DFT results

[rMS-RPBEl] AuPdYMg (No. 216), (110)-oriented surface, slab thickness = 4.8 Å: density of states within about 0.2 eV of the Fermi energy = 0.557 states/eV per atom
[WC] GaIn4Te3Se2 (No. 166), (11-20)-oriented surface, slab thickness = 8.4 Å (remark: doubtful: it includes the strain energy of another functional's geometry): surface energy γ = 0.37 J/m^2
[hybrid DFT (HSE06)] GaZnTi (No. 187), (11-20)-oriented surface, slab thickness = 12.5 Å: density of states within about 0.2 eV of the Fermi energy = 0.384 states/eV per atom
[hybrid DFT (HSE06)] HfCoAl (P31m), Ga substituting for Co (9-fold site), 1 in 9 (remark: doubtful: it includes the strain energy of another functional's geometry): energy of substitution = -0.73 eV